Computed values

Crystal	Space group	Method	Remark	Energy of mixing from Al3GaN4 and Al3GaP4 in the P63mc structure [meV/atom]
Al<sub>3</sub>GaN<sub>2</sub>P<sub>2</sub>	Cmc2<sub>1</sub>, no. 36	GGA-PBEsol	doubtful: it includes the strain energy of another functional's geometry	181.3